At the TASK on r2SCAN geometries level, cubic In₂O₃ (space group Ia-3) in which Se replaces 3.12% of the In atoms (9.5×10²⁰ cm⁻³) (ordered array of neutral impurities, 6 nearest-neighbor O, pure host's r2SCAN lattice, local symmetry 1, spin-orbit coupling neglected) (remark: the same calculation in HSE06 missed its lab check; another form is close in energy, and other methods may prefer it) shows a Fermi level above the valence band edge of 3.756 eV, a rise of the absorption edge of 1.101 eV, an optical effective mass of the electrons of 0.418 m_e and a unscreened plasma energy of 1.77 eV.